## CdZn4S4Se (R3m), (11-20) surface, 7.9 Å film
PET-OMAD-S (machine-learned potential) results
surface energy: 0.4 J/m²